1. amorphous Ga-Zn oxide (Ga:Zn = 5:1), H atom (of a hydroxyl; nearest O at 0.967 and 2.42 Å; its O has Ga at 2.01 Å (which has 5 O), Ga at 2.11 Å (5 O), Zn at 2.19 Å (4 O)) at interstitial H (charge -1; as a hydroxyl; nearest metals Ga at 2.5 Å, Zn at 2.6 Å, Ga at 2.7 Å, Zn at 2.8 Å and Ga at 3.0 Å): r²SCAN (remark: such values missed their lab check, which had only other elements; a learned potential made the glass; metals trap two of the electrons) quadrupole coupling C_Q of ²H 0.295 MHz, field-gradient asymmetry η 0.01
2. amorphous In-Zn oxide (In:Zn = 1:3), H atom (neighbours Zn at 1.57 Å (which has 3 O), In at 2.09 Å (6 O); nearest O at 2.26 and 2.45 Å) at an O vacancy with one H 4.1 Å away (charge -1; as H on metal; the missing O was bonded to 1 In and 3 Zn; the metals nearest to the vacant site are In at 1.4 Å, Zn at 1.8 Å, Zn at 2.1 Å, Zn at 2.7 Å and Zn at 3.3 Å): r²SCAN (remark: such values missed their lab check, which had only other elements; a learned potential made the glass; it may ionize in a larger cell; metals trap two of the electrons, and in HSE06 such forms are almost never as stable as charge +1) quadrupole coupling C_Q of ²H 0.065 MHz, field-gradient asymmetry η 0.32